{"formula": "IrSbSe₄", "sg": "C2/m", "case": "121Sb Mössbauer parameters", "xc": "r2SCAN+rVV10", "isomer shift against InSb (Sb) [mm/s]": -0.63, "quadrupole coupling (Sb) [mm/s]": 4.21, "field gradient Vzz (Sb) [×10²¹ V/m²]": -9.60, "field gradient's asymmetry (Sb)": 0.57}